rev-vdW-DF2 predicts that EtNH2 adsorbed on bare NiAl(110) (molecular adsorbate, areal density 1.08 nm⁻²) has a shortest N-Al bond length between adsorbate and surface of 2.08 Å.